r2SCAN on HSE06 geometries run on BN (F-43m), interstitial B, charge +2, spin 1/2, about C3v symmetry, nucleus: B with 4 N at 1.47 to 1.71 Å and 1 B at 1.72 Å, 1.72 Å from the atom with the most spin, mean of 3 alike (remark: this charge is never the stable one) finished: nuclear quadrupole coupling constant of ¹¹B = -2.62 MHz, spin density integrated over the atom's Voronoi cell = 0.021 electrons
r2SCAN on HSE06 geometries run on α-quartz SiO2 (P3221), Al on Si's site next to B on Si's site, charge -1, spin 1/2, about C1 symmetry, nucleus: B with 4 O at 1.43 to 1.53 Å, part of the defect, 1.53 Å from the atom with the most spin (remark: HSE06, which gave the structure, may spread the hole too far) finished: nuclear quadrupole coupling constant of ¹¹B = 0.86 MHz, spin density integrated over the atom's Voronoi cell = -0.016 electrons
r2SCAN on HSE06 geometries run on 4H-SiC (P63mc), B substitutional on Si complexed with an O substitutional on C (BSi–OC), 4H polytype, charge 0, spin 1/2, on the hexagonal site of C and the quasi-cubic site of Si, about Cs symmetry, nucleus: B with 3 C at 1.65 Å, part of the defect and with the most spin finished: nuclear quadrupole coupling constant of ¹¹B = 2.23 MHz, spin density integrated over the atom's Voronoi cell = 0.291 electrons
r2SCAN on HSE06 geometries run on diamond cubic Si (Fd-3m), Al on a lattice site complexed with B on a lattice site (AlSi–BSi), charge -1, spin 1/2, about C3v symmetry, nucleus: B with 3 Si at 2.04 Å and 1 Al at 2.28 Å, part of the defect and with the most spin (remark: probably depends on the cell's size) finished: nuclear quadrupole coupling constant of ¹¹B = 0.63 MHz, spin density integrated over the atom's Voronoi cell = 0.198 electrons